Simulation summary

La/Ta co-substituted HfO$_{2}$ (monoclinic, P21/c) with cation fractions of 6.25% and 6.25%, respectively, clamped to the polar phase's (001) plane at -2% biaxial strain, in its own lowest orientation, one quasi-random Hf28La2Ta2O64 cell | DFT (PBEsol) (remark: not checked against measurements) | pseudocubic lattice parameter, shortest axis: 4.955 Å | second-longest pseudocubic lattice parameter: 5.146 Å | maximum pseudocubic lattice parameter: 5.392 Å
InGaZnO$_{4}$ in P2/m, $\mathrm{F_{i}}$-$\mathrm{Al_{Ga}}$ associate, Ga and Zn ordered in rows, charge +2, spin 3/2, about C1 symmetry, nucleus: In with 6 O at 2.13 to 2.27 Å, 3.31 Å from the atom with the most spin | PBEsol on HSE06 geometries (remark: the sign means little, as η is near 1) | C$_{Q}$(¹¹⁵In): -140 MHz
pair of neutral Cr and Zr atoms in vacuum, lowest electronic state found, relative to the separate atoms | scalar-relativistic LDA (remark: not checked against measurements) | interatomic potential at 2 Å: -3.865 eV
NH$_{2}$⁺ formation by elimination of neutral TiF$_{2}$ from gas-phase TiF$_{2}$(NH$_{2}$)⁺ | ωB97M-V//ωB97X-D3(BJ) (remark: not checked against measurements) | dissociation energy (T = 0 K): 6.96 eV
Mo(110) (clean surface), reaction acetone → C3H5O* + H* (by C-H scission), 1.12 nm² cell, gas at 10 Pa | transition-state theory on r²SCAN+rVV10 (remark: this method missed its lab check on sticking probabilities) | log10(k$_{rev}$/s⁻¹) at 250 °C: 2.9 | lg of the reactive collision probability at the surface at 250 °C: 0.0
Al(CH$_{3}$)$_{3}$* on acac-precovered NiAl(110) (mixed Al–Ni termination, 2.4 acac ligands/nm²), 1.64 nm² cell, acac: acetylacetonate | optB88-vdW//rev-vdW-DF2 (remark: the same calculation in rev-vdW-DF2 missed its lab check on clean surfaces; the clean surface's cell may differ in width) | change in adsorption energy relative to the clean surface (positive = weaker binding): 0.23 eV
an N vacancy near the interface of Si3N4 on the polar faces of GaN, 6.0 Å into the GaN from interface 2, the N face, (000-1), of GaN against Si3N4, total charge +2, reaction: H in the N vacancy → the vacancy + H on a nearby anion | DFT (r2SCAN) (remark: one path at one site in one model; not checked against measurements) | ΔE‡ (forward): 2.28 eV
α-quartz SiO2 in P3221, C on Si's site next to F on O's site, charge 0, C1 symmetry, local vibrational mode: the 3rd highest of 4, in a phonon gap | DFT (r2SCAN) (remark: its lab check passed, but had no case like this; may lie within the host's longitudinal optical band) | harmonic vibrational frequency shift on substituting ¹³C for the defect's ¹²C: -4.2 cm^-1
InGaZnO4 (R3m) with W on 25% of the Ga sites (3.1×10²¹ cm⁻³), crystal with Ga and Zn in separate layers, periodic array of neutral dopants, at the undoped r2SCAN lattice, site symmetry m, no spin-orbit coupling | HSE06 on r²SCAN geometries (remark: not checked against measurements; another form is close in energy, and other methods may prefer it; one dopant per cell can't show mixed charge states; dopant states pin the Fermi level, so the carrier count is an estimate) | number of free electrons per dopant atom: 0.12
monoclinic HfO$_{2}$ in P2$_{1}$/c, $\mathrm{Nb_{Hf}}$, charge -1, spin 1, about C1 symmetry, nucleus: Hf with 7 O at 2.04 to 2.27 Å, 3.41 Å from the atom with the most spin, mean of 2 alike | r²SCAN on HSE06 geometries (remark: hardly checked against measurements for such a metal; the isotropic part lacks core polarization) | ¹⁷⁷Hf isotropic hyperfine parameter a$_{iso}$: 5.21 MHz | ¹⁷⁷Hf dipolar HFC A$_{dip}$ (A∥ = A$_{iso}$ + 2A_dip): -0.14 MHz
MnP-type NiSi(010) / about 5 Å of melt-quenched TaN / MnP-type NiSi(010) junction, the lowest in energy of 3 small samples, listed from the bottom up, close-packed rows parallel | LAK + Landauer transport (remark: the same calculation in r2SCAN missed its lab check on sharp joins of pure metals; a learned potential made the glass; the film has reacted with the leads) | specific resistance: 4.93 fΩ m² | mean electron reflectivity: 73.5 % | Landauer G/A: 0.1491 ×10¹⁵ S/m²
adsorbate-free Si(100) with buckled Si-Si dimers in a p(2×2) arrangement, C atom (in C6H15O3Si; bonded to H, O and C, and to Si of the surface) of reacted Si(OEt)4 (split into C6H15O3Si (on Si) and C2H5O (on Si)), coverage 0.85 per nm² | PBEsol ΔSCF on r²SCAN+rVV10 geometries (remark: not checked against measurements; other products may be lower) | core-level C 1s binding-energy shift (relative to C bonded to 2 H, O and C in gaseous Si(OEt)4): -0.82 eV